DFT results

V₃Al (P4/mmm); MACE-MPA-0 (machine-learned potential); Hill-averaged shear modulus GH: 54.54 GPa; modulus of elasticity (Hill average): 146.0 GPa; elastic constant C11: 219.3 GPa; elastic constant C12: 128.2 GPa; elastic constant C13: 125.5 GPa; elastic constant C33: 171.6 GPa